Computed values

rSCAN gives Al3AsSb2 (space group Imm2) (remark: doubtful: it includes the strain energy of another functional's geometry) a formation energy of -0.38 eV/atom.